Simulation summary

1. K2NaCoN6O12 (space group Fm-3), neutral H interstitial, 44-atom cell: optB88-vdW computed energy separation between the highest filled and lowest empty states 0.817 eV
2. LiNbO2 (space group P63/mmc, No. 194): evGW@r2SCAN computed energy separation between the highest filled and lowest empty states 2.728 eV